r²SCAN gives Ca₂Rh₂Sn (space group P4/mbm, no. 127) an average volume of calcium atoms by Bader partitioning of 13.9 Å³, an average volume of rhodium atoms by Bader partitioning of 25.8 Å³ and an average volume of tin atoms by Bader partitioning of 28.1 Å³.